DFT results

Calculations on CdAsP (I212121) with HSE06+SOC yield a undoped conductivity over relaxation time (a, 600 K) of 0.00015 ×10¹⁸ per Ω m s, a undoped conductivity over relaxation time (a, 900 K) of 0.012 ×10¹⁸ per Ω m s, a undoped conductivity over relaxation time (b, 600 K) of 3.4e-05 ×10¹⁸ per Ω m s, a undoped conductivity over relaxation time (b, 900 K) of 0.0030 ×10¹⁸ per Ω m s, a undoped conductivity over relaxation time (c, 600 K) of 5.3e-05 ×10¹⁸ per Ω m s and a undoped conductivity over relaxation time (c, 900 K) of 0.0047 ×10¹⁸ per Ω m s.